Within HSE06, rhombohedral Gd3YO6 (space group R-3) (remark: without scattering by spins) is found to have a lattice thermal conductivity along the a axis at room temperature from the Boltzmann transport equation with HSE06 of 9.86 W m-1 K-1, a b-axis lattice thermal conductivity at room temperature (HSE06, phonon BTE) of 9.86 W m-1 K-1, a c-axis lattice thermal conductivity at room temperature from the Boltzmann transport equation with HSE06 of 9.02 W m-1 K-1, a κL,avg (300 K, isotopically pure, BTE, HSE06) of 9.63 W m-1 K-1 and a BTE-calculated κ_latt in the direction of easiest heat flow at room temperature (DFT-HSE06) of 9.86 W m-1 K-1. orthorhombic MgCdSeS (space group Pca2_1) (temperature: 300) was studied in Boltzmann equation in r2SCAN, where its BTE-calculated mean phonon thermal conductivity κph at room temperature using the r²SCAN functional equals 4.89 W m-1 K-1, its smallest principal value of the lattice thermal conductivity tensor at room temperature calculated with the r²SCAN functional equals 4.31 W m-1 K-1, its max-to-min anisotropy ratio of the phonon thermal conductivity at room temperature from r²SCAN BTE calculations equals 1.37, its r2SCAN Boltzmann-equation mean phonon linewidth relative to frequency at room temperature equals 1.36 % and its wave-like tunneling fraction of the lattice thermal conductivity at room temperature from the Boltzmann transport equation with r2SCAN equals 2.61 %.